Computed values

Q: What does r2SCAN+rVV10 give for tetragonal lithium yttrium tetrafluoride in I41/a, tetragonal?
A: The electron effective mass is 10.63 m0.

Q: What does r2SCAN+rVV10 give for monoclinic Cl2GaInO2 in P2/c, monoclinic?
A: The electron effective mass is 0.36 m0.

Task: estimate the DFT-r2SCAN result for triclinic F3InSn in P-1, triclinic.
Answer: electron effective mass 0.96 m0

Task: estimate the r2SCAN+rVV10 result for LiNbO3-type magnesium metastannate.
Answer: electron effective mass 0.33 m0

Task: estimate the r2SCAN+rVV10 result for rhombohedral AlF6Tl in R-3, rhombohedral.
Answer: electron effective mass 0.71 m0

Task: estimate the DFT-r2SCAN result for rhombohedral lead metagermanate in R-3, rhombohedral.
Answer: electron effective mass 0.93 m0

Q: What does DFT-r2SCAN give for monoclinic CaCl4In2O2 in C2/m, monoclinic?
A: The electron effective mass is 0.47 m0.

Q: What does r2SCAN+rVV10 give for rhombohedral AlBiO3?
A: The electron effective mass is 0.39 m0.

Task: estimate the DFT-r2SCAN result for BaBiO2I in Cmcm.
Answer: electron effective mass 0.61 m0

Q: What does DFT-r2SCAN give for tetragonal bismuth(III) oxyiodide?
A: The electron effective mass is 0.32 m0.

Q: What does r2SCAN+rVV10 give for orthorhombic ClF3InK in Cmcm, orthorhombic?
A: The electron effective mass is 0.63 m0.

Task: estimate the DFT-r2SCAN result for tetragonal Ag2F4Mg in I4/mmm, tetragonal.
Answer: electron effective mass 0.50 m0